DFT results

At the DFT-r2SCAN level, CaBi₂B₄O₁₀ (P1̄) shows an avg. Bader vol. (Ca) of 12.1 Å3, an avg. Bader vol. (Bi) of 18.8 Å3, an avg. Bader vol. (B) of 1.5 Å3 and an avg. Bader vol. (O) of 14.6 Å3.
At the DFT-HSE06 level, Rb₂BiScTe₄ (P2/m) shows a calculated energy band gap of 2.11 eV.